Zr<sub>5</sub>Sn<sub>3</sub>O in P6<sub>3</sub>/mcm
functional: r2SCAN meta-GGA
modulus of rigidity: 67.2 GPa
elastic modulus (E): 172 GPa
Poisson's ratio ν: 0.28
ρ<sub>calc</sub>: 7.74 g/cm3
K: 130 GPa
universal anisotropy index (5G_V/G<sub>R</sub> + K<sub>V</sub>/K<sub>R</sub> − 6): 0.08

Cs2ZrCl8 in C2/m
functional: r2SCAN+rVV10
electron DOS mass m<sub>de</sub>: 9.3 m_0
effective density of states for electrons at room temperature: 7.1e+20 per cm³
energy separation to the next conduction band: 0.84 eV
hole effective mass: 3.4 m_0
valence-band density-of-states effective mass: 4.5 m_0
N<sub>V</sub> (300 K): 2.4e+20 per cm³

ScZr<sub>2</sub>NbZn<sub>8</sub> in R3m
functional: r2SCAN meta-GGA
V<sub>zz</sub> at the Sc nucleus: -0.04 ×10²¹ V/m²
asymmetry parameter η of the Sc EFG tensor: 0.00
magnitude of C<sub>Q</sub>(Sc): 0.217 MHz
position of the highest-frequency peak in the scandium NQR spectrum: 0.047 MHz
V<sub>zz</sub> at the Nb nucleus: -3.24 ×10²¹ V/m²
asymmetry parameter η of the Nb EFG tensor: 0.00

LaPuNIBr<sub>2</sub> in C2/m
functional: r2SCAN+rVV10
mean Bader atomic volume of lanthanum: 21.6 Å3
mean Bader atomic volume of plutonium: 20.9 Å3
mean Bader atomic volume of nitrogen: 17.1 Å3
mean Bader atomic volume of iodine: 47.5 Å3
mean Bader atomic volume of bromine: 33.2 Å3

La<sub>2</sub>TiIr<sub>3</sub>Ge<sub>4</sub> in P-4m2
functional: r2SCAN meta-GGA
magnitude of C<sub>Q</sub>(Ti): 10.8 MHz
position of the highest-frequency peak in the titanium NQR spectrum: 2.32 MHz

C<sub>12</sub>H<sub>12</sub>N<sub>6</sub>O<sub>4</sub> in P-1
functional: r2SCAN+rVV10
stiffness matrix element C<sub>24</sub>: 3.6 GPa
stiffness matrix element C<sub>25</sub>: 0.5 GPa
stiffness matrix element C<sub>26</sub>: -2.7 GPa
stiffness matrix element C<sub>34</sub>: 1.8 GPa
stiffness matrix element C<sub>35</sub>: 6.6 GPa
stiffness matrix element C<sub>36</sub>: -0.3 GPa

RbBi3O4Br2 in Amm2
functional: r2SCAN meta-GGA
ΔE(VB1–VB2): 0.16 eV

RaAgAmS3 in C2/m
functional: r2SCAN+rVV10
NN Ag–S separation: 2.63 Å
NN Am–S separation: 2.79 Å
NN Ra–S separation: 3.14 Å

Se<sub>2</sub>F in P1
functional: r2SCAN+rVV10
first-order pressure coefficient of the electronic gap: -58.3 meV/GPa
calculated bandgap volume deformation potential α<sub>V</sub>: 0.98 eV
calculated dE_g^dir/d ln V: 0.81 eV
K: 16.7 GPa

KPu<sub>2</sub>F<sub>6</sub> in I4/mmm
functional: r2SCAN meta-GGA
enthalpy of formation: -3.77 eV per atom

Cs4NaAu3 in Pmm2
functional: r2SCAN meta-GGA
cesium 5p occupation number per atom: 6.0
DOS-weighted average of E − E<sub>F</sub> over occupied Cs 5p states: -10.45 eV
gold 5d occupation number per atom: 9.9
DOS-weighted average of E − E<sub>F</sub> over occupied Au 5d states: -3.80 eV

MnCrF<sub>4</sub> in P2<sub>1</sub>/c
functional: r2SCAN+U
stiffness matrix element C<sub>46</sub>: -16.2 GPa

LaRuRhB<sub>2</sub> in F222
functional: r2SCAN meta-GGA
V/N: 15.1 Å³ per atom

Y<sub>2</sub>MgInC in P4/mmm
functional: r2SCAN meta-GGA
Y 4d PDOS at E<sub>F</sub> (states/eV/Y atom): 0.65
In 5s PDOS at E<sub>F</sub> (states/eV/In atom): 0.026
In 5p PDOS at E<sub>F</sub> (states/eV/In atom): 1.02
C 2p PDOS at E<sub>F</sub> (states/eV/C atom): 0.48

Ca<sub>3</sub>AuAl<sub>3</sub>Si<sub>2</sub> in P-62m
functional: r2SCAN meta-GGA
modulus of rigidity: 60.5 GPa
elastic modulus (E): 143 GPa
Poisson's ratio ν: 0.18
ρ<sub>calc</sub>: 4.13 g/cm3
K: 73.4 GPa
universal anisotropy index (5G_V/G<sub>R</sub> + K<sub>V</sub>/K<sub>R</sub> − 6): 0.11

Na<sub>2</sub>LiPaS<sub>4</sub> in P2/m
functional: r2SCAN meta-GGA
V/N: 21.7 Å³ per atom

BaMnV<sub>2</sub>O<sub>8</sub> in C2/m
functional: HSE06 hybrid DFT
calculated smallest direct gap: 3.50 eV

Hf<sub>4</sub>Rh<sub>3</sub>Cu in I4/mmm
functional: r2SCAN meta-GGA
unscreened free-electron (Drude) plasma energy: 4.77 eV
minimum Drude plasma frequency over polarization directions: 4.40 eV
lowest plasmon energy: 12.49 eV
localised surface plasmon Q factor (−ε<sub>1</sub>/ε<sub>2</sub>) for 633 nm light: 0.54
solar absorptance at zero transmittance: 39 %
luminous transmittance T<sub>lum</sub> for a 10 nm thin film: 44 %

NbMnRu<sub>2</sub> in P4/mmm
functional: r2SCAN meta-GGA
enthalpy of formation: -0.31 eV per atom

BaSn<sub>2</sub>Bi in Cm
functional: r2SCAN+rVV10
bulk resistivity times mean free path along the axis where the product is largest: 42.0 ×10⁻¹⁶ Ω m²

Ba<sub>2</sub>PdCu<sub>3</sub>Sb<sub>4</sub> in P-4m2
functional: r2SCAN meta-GGA
ω<sub>p</sub>: 4.18 eV
root mean square (RMS) electron velocity on the Fermi surface: 6.39 ×10⁵ m/s
λ × ρ<sub>0</sub>: 19.6 ×10⁻¹⁶ Ω m²
lowest plasma frequency ω<sub>p</sub>: 2.54 eV
maximum plasma frequency: 4.79 eV
ρλ along the most favorable axis: 15.3 ×10⁻¹⁶ Ω m²

DyErAg2Te4 in Cmm2
functional: r2SCAN+rVV10
ΔE(VB1–VB2): 0.15 eV

C<sub>4</sub>H<sub>10</sub>N<sub>3</sub>O<sub>5</sub>P in P-1
functional: r2SCAN+rVV10
ΔE(VB1–VB2): 0.00 eV

Zr<sub>6</sub>CoNi in I4/mmm
functional: r2SCAN meta-GGA
magnitude of C<sub>Q</sub>(Ni): 6.45 MHz
position of the highest-frequency peak in the nickel NQR spectrum: 3.22 MHz